First-principles data

tetragonal ordered GaSb0.5P0.5 (I-42d), (101) face, outermost layer Sb, subsurface Ga and, on the other side, outermost layer Ga, subsurface P | r2SCAN | surface energy averaged over both terminations: 1.01 J/m2 | mean tensile surface stress τ (in-plane average): 1.3 N/m
Ag2MnAlSe4 (I-4), (101) surface, ending in half a plane of Ag over Se and Mn and, on the other side, ending in half a plane of Ag over Se | r2SCAN+rVV10 | surface energy averaged over both terminations: 0.56 J/m2 | mean tensile surface stress τ (in-plane average): 0.0 N/m
monoclinic Mg4Ag2In5 (P2/m), (100) face, outermost layer a half layer of In, subsurface In and In and, on the other side, outermost layer a half layer of In, subsurface Mg | r2SCAN | surface energy averaged over both terminations: 0.60 J/m2 | mean tensile surface stress τ (in-plane average): 1.3 N/m
SrPdCuAl (R3m), (10-11) surface, ending in half a plane of Al over Pd and, on the other side, ending in half a plane of Al over Cu | r2SCAN | surface energy averaged over both terminations: 1.17 J/m2 | mean tensile surface stress τ (in-plane average): 0.5 N/m
monoclinic CaLa2MoO6 (P2_1/c), (001) face, outermost layer O, subsurface 2 La and, on the other side, outermost layer 2 O, subsurface CaMo | r2SCAN+U | surface energy averaged over both terminations: 1.11 J/m2 | mean tensile surface stress τ (in-plane average): 0.2 N/m
Cu7Ag (Pmmm), (011) surface, ending in Cu over Cu and Cu and, on the other side, ending in Cu over Cu and Ag | r2SCAN | surface energy averaged over both terminations: 1.64 J/m2 | mean tensile surface stress τ (in-plane average): 1.5 N/m
tetragonal GeV4Se8 (I-4m2), (101) face, outermost layer V, subsurface 2 Se and, on the other side, outermost layer Ge, subsurface 4 Se | r2SCAN | surface energy averaged over both terminations: 0.60 J/m2 | mean tensile surface stress τ (in-plane average): 0.6 N/m
cubic HoCu4Ag (F-43m), (100) face, outermost layer a half layer of Cu, subsurface Ag and, on the other side, outermost layer a half layer of Cu, subsurface Ho | r2SCAN | surface energy averaged over both terminations: 1.57 J/m2 | mean tensile surface stress τ (in-plane average): 1.1 N/m